Computed values

rev-vdW-DF2 run on Co(CO)(NO) on Co/Si-terminated CoSi(100) in the presence of preadsorbed silicon (15.4 × 10¹⁴ atoms/cm²), 1.17 nm² cell (remark: the surface itself rearranges; the layer rearranges into a higher form than its reference, and a lower one may exist) finished: N-O bond length within the adsorbate = 1.45 Å